| crystal | space group | functional | D(E) averaged from about 0.2 eV below to about 0.2 eV above E_F [states/eV per atom] | average v_F [10⁵ m/s] | DOS spin polarization near E_F [%] | highest spin magnetic moment among all atomic sites [Bohr magnetons] |
|---|---|---|---|---|---|---|
| cubic CoGaMn₂ | F4̄3m | LAK | 0.440 | 4.358 | -11.94 | 3.649 |